| formula | method | Ta-Si distance to the leaving ligand in the reactant [Å] | total Wiberg-Mayer bond order to the leaving ligand | relaxed force constant of the bond that breaks [N/m] | Bader charge on the leaving ligand in the reactant [e] | electronic dissociation energy to unrelaxed fragments [kJ/mol] |
|---|---|---|---|---|---|---|
| the gas-phase reaction Ta(SiH3)Cl4 → TaCl4 + SiH3 | PBE0-D3(BJ) | 2.635 | 0.89 | 134 | 0.00 | 230 |